DFT results

Formula & Functional & z(Sc) − z(top atoms of clean surface) [angstrom] & off-centre displacement of the scandium atom [angstrom] & Nearest Sc–W separation [angstrom] & Nearest Sc–Si separation [angstrom] & Partial charge on Sc from Bader analysis [e] & Maximum atomic displacement d_max in the host [angstrom] \\
\hline
one Sc atom replacing one Si atom 4.4 Å under the Si-terminated (112) face of WSi₂ in its tetragonal form & rev-vdW-DF2 & -4.11 & 0.30 & 2.63 & 2.66 & 1.27 & 0.33 \\